{"formula": "Li10Hg2S7", "sg": "Cm", "xc": "r²SCAN", "density [g/cm³]": 3.42, "energy above competing phases [meV/atom]": 19, "cohesive energy [eV/atom]": 3.19}
{"formula": "Na2S3Th", "sg": "Immm", "xc": "HSEsol", "volume [Å³ per atom]": 23.3}